Cu(C2H4NO2)(H2O)3⁺ (aq), square pyramidal, doublet, ligand bound by 1 O on N and 1 carbonyl O, protonated at amide N; ligand, in any protonation state: acetohydroxamate by B3LYP-D4/C-PCM with no outer waters → bond length from Cu to the ligand's O on N 1.936 Å, bond length from Cu to the ligand's carbonyl O 1.966 Å, minimum Cu–O(H2O) bond distance 2.023 Å, length of the longest copper–water bond 2.319 Å